PBEsol on HSE06 geometries predicts that the Nb–Y complex (Nb_Zr–Y_Zr) in m-ZrO2 (charge +1, spin 1/2, about C1 symmetry, nucleus: Zr with 7 O at 2.07 to 2.19 Å, 2.19 Å from the atom with the most spin) has a quadrupole coupling eQVzz/h of ⁹¹Zr of -20.7 MHz and a net spin on the atom (in its Voronoi cell) of -0.012 electrons. r2SCAN+rVV10//rev-vdW-DF2 gives CHNH(ads) → HCN(ads) + H(ads) on Al-terminated D023-ZrAl3(110) (remark: the same calculation in rev-vdW-DF2 missed its lab check) an activation barrier from the adsorbed reactant of 1.34 eV. PBEsol ΔSCF on r2SCAN geometries gives the B–Y complex (B_Al–Y_Al) in wurtzite AlN (No. 186) (charge 0, atom: Y with 5 N at 2.15 to 2.68 Å, part of the defect) (remark: such values missed their lab check, which had only other elements) a core-level Y 3d binding-energy shift (relative to Y on Al's site at charge 0) of 0.23 eV. r2SCAN molecular dynamics predicts that the recoil ejection of HfBr from the surface of bromine-modified monoclinic HfO2(-111) (formerly bare, O substituted by 2 Br, 0.8 per nm²) (kick along the outward normal to the group HfBr as a whole with ligands that it shared with its neighbours, which has 6 Hf-O and 1 Br-Hf bonds to the surface and whose Hf lies 2.67 Å below the highest atom, 1.31 nm² cell at 0 K, one trajectory after a recoil of 20.61 eV, the departing fragment being the kicked atoms with any ligands that hung on them, less any that have broken away) has a force pulling the departing fragment back (at 120.48 fs) of 3.49 eV/Å, a force pulling the departing fragment back (at 143.96 fs) of 1.03 eV/Å, a force pulling the departing fragment back (at 170.73 fs) of 1.74 eV/Å, a force pulling the departing fragment back (at 199.67 fs) of 2.15 eV/Å, a force pulling the departing fragment back (at 229.71 fs) of 0.37 eV/Å and a force pulling the departing fragment back (at 262.84 fs) of -0.37 eV/Å. optB88-vdW//rev-vdW-DF2 gives SiHBr2* dissociation to SiBr2* + H* over the hexagonal MoSi2(10-11) surface with Si termination (remark: the same calculation in rev-vdW-DF2 missed its lab check; the surface itself rearranges; a bond is so stretched that an adsorbate may be little more than its pieces; no saddle, as the path falls straight to the products) an energy of the proposed path's top above the adsorbed reactant of 0.13 eV. RPBE predicts that a regular Si-O bond near the interface of SiO2 on the polar faces of GaN (1.3 Å into the amorphous SiO2 from interface 1, the Ga face, (0001), of GaN against SiO2, total charge 0, reaction: Si-O + NH3 → Si-NH2 + H-O) (remark: one path at one site in one model; not checked against measurements) has a forward barrier of 3.16 eV, a reverse barrier of 2.84 eV and a reaction energy (final less initial state) of 0.32 eV. CCSD(T)//ωB97X-D3(BJ) predicts that the gas-phase ion-pair formation e⁻ + MoO2Cl(NMe2) → MoOCl(NMe2)⁺ + O⁻ + e⁻ (remark: not checked against measurements; some of this molecule's thresholds have a large triples correction) has a thermochemical threshold energy at 0 K of 12.57 eV. r2SCAN gives Ag migration by the vacancy mechanism in NbN (P-6m2) (on N's site, paired with a vacancy of N, rich limits set by the pure elements or spontaneous vacancies, ignoring other compounds) (remark: this method missed its lab check; an upper bound; diffusion in real samples may be far faster) an activation energy of diffusion with equilibrium vacancies (Nb-rich) of 4.34 eV and an activation energy of diffusion with equilibrium vacancies (N-rich) of 7.00 eV.